## MgO (magnesia) in Fm-3m, no. 225, (Ga_Mg + Sc_Mg) complex, charge +1, spin 1/2, about C2v symmetry, nucleus: Mg with 6 O at 2.02 to 2.15 Å, 4.38 Å from the atom with the most spin, mean of 2 alike
DD-PBE0 on HSE06 geometries results
remark: this charge is never the stable one
C_Q(²⁵Mg): -5.70 MHz
spin density integrated over the atom's Voronoi cell: 0.009 electrons